Simulation summary

1. oxygen vacancy after addition of 2 F in the near-interface region of Al₂O₃ (amorphous) on In₂O₃(001) (bixbyite), 4.7 Å into the bixbyite In2O3 from interface 1: HSE06 hybrid DFT (remark: one site in one model; not checked against measurements) total detachment energy of 2 F to free atoms at unchanged charge state 0 9.17 eV, binding energy (positive if bound) relative to 2 free F atoms (Fermi level at the VBM of bixbyite In2O3) 3.86 eV, binding energy (positive if bound) relative to 2 free F atoms (Fermi level at mid-gap of bixbyite In2O3) 6.46 eV, binding energy (positive if bound) relative to 2 free F atoms (Fermi level at the CBM of bixbyite In2O3) 9.06 eV
2. O vacancy decorated with 2 F atoms near the amorphous SiO₂/amorphous InGaZnO₄ interface, 6.4 Å into the amorphous InGaZnO4 from interface 1: HISS (remark: one site in one model; a nearby site is lower; a lower state of another sort isn't counted; a lower structure may be missing; not checked against measurements) −ΔE for the capture of 2 free F atoms, EF at the VBM of a-InGaZnO₄ 3.33 eV, passivation energy gain relative to 2 free F atoms (positive = bound), for a midgap Fermi level in a-InGaZnO₄ 6.88 eV
3. O vacancy decorated with 2 F atoms near the amorphous HfO₂/amorphous InGaZn₄O₇ interface, 1.0 Å into the amorphous HfO2 from interface 1: HSE06 hybrid DFT (remark: one site in one model; not checked against measurements) total detachment energy of 2 F to free atoms at unchanged charge state 0 10.92 eV
4. O vacancy decorated with 2 F atoms near the amorphous HfO₂/amorphous In₂O₃ interface, 1.3 Å into the amorphous In2O3 from interface 1: r2SCAN meta-GGA (remark: one site in one model; a nearby site is lower; a lower state of another sort isn't counted; a lower structure may be missing; not checked against measurements) −ΔE for the capture of 2 free F atoms, EF at the VBM of a-In₂O₃ 5.84 eV, passivation energy gain relative to 2 free F atoms (positive = bound), for a midgap Fermi level in a-In₂O₃ 6.97 eV, passivation energy gain relative to 2 free F atoms (positive = bound), for the Fermi level at EC in a-In₂O₃ 8.09 eV
5. O vacancy decorated with 2 F atoms near the amorphous HfO₂/amorphous InGaZnO₄ interface, 0.8 Å into the amorphous InGaZnO4 from interface 1: HISS (remark: one site in one model; a nearby site is lower; a lower state of another sort isn't counted; includes a wider rearrangement of the stack; a lower structure may be missing; not checked against measurements) −ΔE for the capture of 2 free F atoms, EF at the VBM of a-InGaZnO₄ 2.31 eV, passivation energy gain relative to 2 free F atoms (positive = bound), for a midgap Fermi level in a-InGaZnO₄ 5.86 eV, passivation energy gain relative to 2 free F atoms (positive = bound), for the Fermi level at EC in a-InGaZnO₄ 9.41 eV
6. O vacancy decorated with 2 F atoms near the amorphous HfO₂/amorphous InGa₃Zn₂O₈ interface, 2.5 Å into the amorphous InGa3Zn2O8 from interface 1: r2SCAN meta-GGA (remark: one site in one model; includes a wider rearrangement of the stack; a lower structure may be missing; not checked against measurements) −ΔE for the capture of 2 free F atoms, EF at the VBM of a-InGa₃Zn₂O₈ 5.43 eV, passivation energy gain relative to 2 free F atoms (positive = bound), for a midgap Fermi level in a-InGa₃Zn₂O₈ 7.14 eV, passivation energy gain relative to 2 free F atoms (positive = bound), for the Fermi level at EC in a-InGa₃Zn₂O₈ 8.85 eV
7. O vacancy decorated with 2 F atoms near the amorphous Al₂O₃/amorphous InGaZnO₄ interface, 1.4 Å into the amorphous Al2O3 from interface 2: HSE06 hybrid DFT (remark: one site in one model; a nearby site is lower; a lower state of another sort isn't counted; a lower structure may be missing; not checked against measurements) −ΔE for the capture of 2 free F atoms, EF at the VBM of a-InGaZnO₄ 4.22 eV, passivation energy gain relative to 2 free F atoms (positive = bound), for a midgap Fermi level in a-InGaZnO₄ 6.84 eV, passivation energy gain relative to 2 free F atoms (positive = bound), for the Fermi level at EC in a-InGaZnO₄ 9.46 eV
8. O vacancy decorated with 2 F atoms near the amorphous Al₂O₃/amorphous InGaZn₄O₇ interface, 6.4 Å into the amorphous InGaZn4O7 from interface 1: r2SCAN meta-GGA (remark: one site in one model; not checked against measurements) total detachment energy of 2 F to free atoms at unchanged charge state 0 9.67 eV, passivation energy gain relative to 2 free F atoms (positive = bound), for the Fermi level at EC in a-InGaZn₄O₇ 9.67 eV
9. an O vacancy with added 2 F near the interface of amorphous HfO2 on monolayer WSe2, 2.0 Å into the amorphous HfO2 from interface 1: HISS (remark: one site in one model; not checked against measurements) total detachment energy of 2 F to free atoms at unchanged charge state 0 13.03 eV
10. an O vacancy with added 2 F near the interface of amorphous HfO2 on amorphous In3GaZn2O8, 6.4 Å into the amorphous In3GaZn2O8 from interface 1: HSE06 hybrid DFT (remark: one site in one model; a lower structure may be missing; not checked against measurements) −ΔE for the capture of 2 free F atoms, EF at the VBM of a-In₃GaZn₂O₈ 2.69 eV, passivation energy gain relative to 2 free F atoms (positive = bound), for a midgap Fermi level in a-In₃GaZn₂O₈ 4.96 eV, passivation energy gain relative to 2 free F atoms (positive = bound), for the Fermi level at EC in a-In₃GaZn₂O₈ 7.22 eV